Calculated properties

formula  space group  case  functional  remark  result  lab value
2H-GaS  -  under uniaxial strain of +0.75% in the [11-20] direction  HSE06+D3  -  calculated bandgap 2.48 eV  unstrained GaS (P63/mmc): band gap 2.5 eV
orthorhombic GeSnC  #46  at p = 9 GPa  WC  -  DOS near E_F (about ±0.2 eV) 0.347 states/eV per atom  -
AlB2-type CrB2  -  biaxially strained by +3% in the (0001) plane  PBEsol+DMFT  -  maximum dynamically screened moment of a d shell in the paramagnetic state 0.679 μ_B; largest instantaneous d-shell magnetic moment 1.992 μ_B; mass enhancement factor 1.667  -
orthorhombic Sc4GeTe3  #65  Immm ordering, 42% unlike pairs  PBEsol  -  ΔE_f -1.15 eV/atom  -
monoclinic In5P2As2Sb  #5  -  TASK  -  m_e* 0.06 mₑ  -
cubic Ti3Cr5  #229  -  PET-OMat-S (machine-learned potential)  -  ΔE_f 0.08 eV/atom  -
monoclinic HfCl4  #13  biaxially strained by +2% in the (001) plane  LDA  doubtful  hole eff. mass (directional harmonic avg.) 1.747 mₑ  -
CuSnSb2  I-42d  -  TASK  -  DOS near E_F (about ±0.2 eV) 0.489 states/eV per atom  -
tetragonal Zn3N2  #139  fixed Mn3N2 cell  PBEsol  -  DOS near E_F (about ±0.2 eV) 0.257 states/eV per atom  -
orthorhombic Sr4Ag3Ga  #25  -  PBEsol  -  cell volume per atom 30.1 Å³ per atom  -
Ba2Y2O4IBr  P4mm  on the lattice of Sr2Y2O4IBr  BEEF-vdW  -  calculated bandgap 2.78 eV  -
orthorhombic BaIrGa2  #65  -  SevenNet-0 (machine-learned potential)  -  Debye temperature derived from elastic moduli 115.3 K  -
triclinic RbNbI5Cl  #1  -  GW (G0W0@r²SCAN)  -  calculated bandgap 1.62 eV  -
rhombohedral In6O  #166  -  MACE-MPA-0 (machine-learned potential)  -  lowest zone-centre optic mode frequency (negative when imaginary) 18.87 1/cm  -
W3Mo4  Fmm2  -0.8% uniaxial strain along [001]  MACE-MPA-0 (machine-learned potential)  -  cell volume per atom 15.8 Å³ per atom  -
Ti2Se3Te  P-6m2  +2.4% uniaxial strain along [0001]  HSEsol  -  calculated bandgap 0.00 eV  -